Simulation summary

isolated Ta adatom on Co(0001) under 3% biaxial tensile strain by r2SCAN+rVV10 (remark: this method missed its lab check on metal adatoms) -> adsorption energy from the free atom (negative if bound) -6.510 eV
a single Mn adatom on Pt(111) under 3% of biaxial compression by PBEsol (remark: the same calculation in r2SCAN+rVV10 missed its lab check on metal adatoms) -> adsorption energy from the free atom (negative if bound) -4.277 eV
isolated Al adatom on Mg(0001) by RPBE (remark: the same calculation in r2SCAN+rVV10 missed its lab check on metal adatoms) -> adsorption energy from the free atom (negative if bound) -1.862 eV
individual titanium atom adsorbed on the (110) surface of molybdenum under an equibiaxial compressive strain of 1.5% by r2SCAN+rVV10 (remark: this method missed its lab check on metal adatoms) -> adsorption energy from the free atom (negative if bound) -4.838 eV
V monomer on monolayer WSe2 by PBEsol (remark: the same calculation in r2SCAN+rVV10 missed its lab check on metal adatoms; a closer site of lower spin may have been missed) -> adsorption energy from the free atom (negative if bound) -2.053 eV
a single Ag adatom on Al(110) by PBEsol (remark: the same calculation in r2SCAN+rVV10 missed its lab check on metal adatoms) -> adsorption energy from the free atom (negative if bound) -3.200 eV
isolated Nb adatom on Rh(111) by r2SCAN+rVV10 (remark: this method missed its lab check on metal adatoms; the slab's magnetism may be an artefact) -> adsorption energy from the free atom (negative if bound) -6.825 eV
Pb monomer on bare GaN(10-10) by HSE06+D3(BJ)//r2SCAN+rVV10 (remark: the same calculation in r2SCAN+rVV10 missed its lab check on metal adatoms) -> adsorption energy from the free atom (negative if bound) -2.744 eV
isolated Ta adatom on Ir(111) under 3% biaxial tensile strain by PBEsol (remark: the same calculation in r2SCAN+rVV10 missed its lab check on metal adatoms) -> adsorption energy from the free atom (negative if bound) -9.285 eV
lone gallium adatom on otherwise adsorbate-free β-Mo2N(001) by RPBE (remark: the same calculation in r2SCAN+rVV10 missed its lab check on metal adatoms) -> adsorption energy from the free atom (negative if bound) -2.747 eV
a single Al adatom on bare TaC(100) by r2SCAN+rVV10 (remark: this method missed its lab check on metal adatoms) -> adsorption energy from the free atom (negative if bound) -3.293 eV
Sn monomer on bare InAs(110) by r2SCAN+rVV10 (remark: this method missed its lab check on metal adatoms; the adatom is metastable, as it's lower once it enters or rearranges the surface) -> adsorption energy from the free atom (negative if bound) -2.517 eV
isolated In adatom on Cu(100) by PBEsol (remark: the same calculation in r2SCAN+rVV10 missed its lab check on metal adatoms) -> adsorption energy from the free atom (negative if bound) -3.128 eV
single B_ad on clean NiSi(010) (standard Pnma setting, b shorter than a and c) by r2SCAN+rVV10 (remark: not checked against measurements; it lies within the top layers, so is no ordinary adatom; probably depends on the cell's size; the thin slab distorts; the surface is metastable, as it has a lower form) -> adsorption energy from the free atom (negative if bound) -6.042 eV
isolated Ir adatom on Zr(0001) by r2SCAN+rVV10 (remark: this method missed its lab check on metal adatoms; the adatom is metastable, as it's lower once it enters or rearranges the surface; the slab's magnetism may be an artefact) -> adsorption energy from the free atom (negative if bound) -8.242 eV
a single Pt adatom on W(100) by RPBE (remark: the same calculation in r2SCAN+rVV10 missed its lab check on metal adatoms) -> adsorption energy from the free atom (negative if bound) -6.157 eV
a single Fe adatom on monolayer 1T-PtSe2 by r2SCAN+rVV10 (remark: this method missed its lab check on metal adatoms; may depend on the cell and k-mesh) -> adsorption energy from the free atom (negative if bound) -2.176 eV
isolated C adatom on Pd(100) by r2SCAN+rVV10 (remark: not checked against measurements; the slab's magnetism may be an artefact) -> adsorption energy from the free atom (negative if bound) -7.935 eV
single Cl adatom on 1L h-BN by HSE06+D3(BJ)//r2SCAN+rVV10 (remark: not checked against measurements) -> adsorption energy from the free atom (negative if bound) -0.503 eV
individual tantalum atom adsorbed on the (111) surface of nickel under an equibiaxial compressive strain of 1.5% by r2SCAN+rVV10 (remark: this method missed its lab check on metal adatoms) -> adsorption energy from the free atom (negative if bound) -6.436 eV
a single Si adatom on monolayer WS2 by HSE06+D3(BJ)//r2SCAN+rVV10 (remark: not checked against measurements) -> adsorption energy from the free atom (negative if bound) -1.467 eV
a single Ag adatom on monolayer MoS2 under 1.5% of biaxial tension by r2SCAN+rVV10 (remark: this method missed its lab check on metal adatoms) -> adsorption energy from the free atom (negative if bound) -0.889 eV
a single Sb adatom on bare Si(100), with buckled dimers (p(2×2)) by r2SCAN+rVV10 (remark: not checked against measurements; the adatom is metastable, as it's lower once it enters or rearranges the surface) -> adsorption energy from the free atom (negative if bound) -2.995 eV
a single B adatom on Re(0001) by PBEsol (remark: not checked against measurements) -> adsorption energy from the free atom (negative if bound) -6.629 eV